{"formula": "ordered Ga0.5Al0.5N", "sg": "P3m1, #156", "case": "+2% biaxial (0001) strain at constant perpendicular cell length", "xc": "PBEsol", "hole mass (harmonic mean over directions) [m_e]": 0.899, "energy relative to the unstrained cell [meV/atom]": 12.67, "mean in-plane stress, positive in tension [GPa]": 9.079}
{"formula": "GeHfO4", "sg": "P-421m, #113", "xc": "PBE", "hole mass (harmonic mean over directions) [m_e]": 1.886}
{"formula": "defect chalcopyrite ZnGa2Se4", "sg": "I-4, #82", "case": "(001) plane strained biaxially by +2%", "xc": "PBE", "hole mass (harmonic mean over directions) [m_e]": 0.396, "energy relative to the unstrained cell [meV/atom]": 2.979, "mean in-plane stress, positive in tension [GPa]": 1.004}
{"formula": "Ba3SSe2", "sg": "P-6m2", "xc": "r2SCAN+D4", "hole mass (harmonic mean over directions) [m_e]": 1.006}
{"formula": "Mg3Cd3S4Se2", "sg": "Cm, #8", "case": "[010]–[001] shear strain: +3.38%", "xc": "PBEsol", "hole mass (harmonic mean over directions) [m_e]": 0.484, "energy relative to the unstrained cell [meV/atom]": 2.689, "shear stress [GPa]": 1.301}
{"formula": "In3Ga3Al2P8", "sg": "P3m1, #156", "xc": "PBE", "hole mass (harmonic mean over directions) [m_e]": 0.292}
{"formula": "Cd4SSe2Te", "sg": "Pm, #6", "case": "under uniaxial strain of +1.5% in the [010] direction, other dimensions fixed", "xc": "PBE", "remark": "doubtful: the gap is so narrow that the bands may be inverted", "hole mass (harmonic mean over directions) [m_e]": 0.141}
{"formula": "Rb2Te", "sg": "P63/mmc, #194", "case": "under 3 GPa pressure", "xc": "LDA", "hole mass (harmonic mean over directions) [m_e]": 0.373}
{"formula": "InGaO3", "sg": "R32, #155", "case": "(0001) plane strained biaxially by -0.75%", "xc": "PBE+D3(BJ)", "remark": "doubtful", "hole mass (harmonic mean over directions) [m_e]": 2.223}
{"formula": "KLaTi2O6", "sg": "Amm2", "case": "+2.4% shear strain between [001] and [100]", "xc": "PBEsol", "remark": "doubtful", "hole mass (harmonic mean over directions) [m_e]": 1.264}
{"formula": "ZnSiO3", "sg": "C2/m, #12", "case": "[010] axis strained uniaxially by +3%", "xc": "LDA", "remark": "doubtful", "hole mass (harmonic mean over directions) [m_e]": 1.786}
{"formula": "GeF4", "case": "sheet", "xc": "r2SCAN+SOC", "remark": "doubtful", "hole mass (harmonic mean over directions) [m_e]": 6.526}
{"formula": "Pb6S5Se", "sg": "C2/m, #12", "xc": "PBE", "remark": "doubtful", "hole mass (harmonic mean over directions) [m_e]": 0.136}
{"formula": "GeSi2O6", "sg": "C222", "xc": "PBE", "remark": "doubtful", "hole mass (harmonic mean over directions) [m_e]": 3.205}
{"formula": "Bi2FeAlO6", "sg": "Pmm2, #25", "case": "(001) plane strained biaxially by +1%", "xc": "LDA", "remark": "not the ground state; doubtful", "hole mass (harmonic mean over directions) [m_e]": 2.944}
{"formula": "Ba2BiSbO6", "sg": "Fm-3m, #225", "case": "(001) plane strained biaxially by +1.2%", "xc": "PBEsol+D3", "hole mass (harmonic mean over directions) [m_e]": 0.679, "energy relative to the unstrained cell [meV/atom]": 4.302, "mean in-plane stress, positive in tension [GPa]": 3.486}
{"formula": "MgTe", "sg": "P63mc, #186", "xc": "LDA", "hole mass (harmonic mean over directions) [m_e]": 0.428}
{"formula": "Pb2ZnO3", "sg": "C2/m, #12", "case": "in the unit cell of Sn2ZnO3", "xc": "r2SCAN", "hole mass (harmonic mean over directions) [m_e]": 0.913}
{"formula": "orthorhombic ZnSiN2", "xc": "PBEsol", "remark": "doubtful", "hole mass (harmonic mean over directions) [m_e]": 1.188}
{"formula": "ordered Cd0.5Zn0.5Te", "sg": "P-4m2, #115", "case": "[001] axis strained uniaxially by -1.6%", "xc": "PBEsol", "hole mass (harmonic mean over directions) [m_e]": 0.168, "energy relative to the unstrained cell [meV/atom]": 0.808, "uniaxial stress, positive in tension [GPa]": -0.506}
{"formula": "Hf2TiS6", "sg": "C2/m, #12", "case": "+2% biaxial (001) strain at constant perpendicular cell length", "xc": "r2SCAN+D3(BJ)", "hole mass (harmonic mean over directions) [m_e]": 0.779, "energy relative to the unstrained cell [meV/atom]": 8.893, "mean in-plane stress, positive in tension [GPa]": 3.428}
{"formula": "Ge4SSe2Te", "sg": "Pm", "xc": "r2SCAN", "hole mass (harmonic mean over directions) [m_e]": 0.499}
{"formula": "PbZnSeTe", "sg": "R3m", "xc": "TASK", "hole mass (harmonic mean over directions) [m_e]": 0.487}
{"formula": "Pb2OF5", "sg": "C2/m, #12", "xc": "PBE", "hole mass (harmonic mean over directions) [m_e]": 1.499}